Calculated properties

When CsYIn$_{2}$Cl$_{6}$ (space group R3, no. 146) is calculated with r2SCAN+rVV10, the energy of formation is -1.93 eV per atom.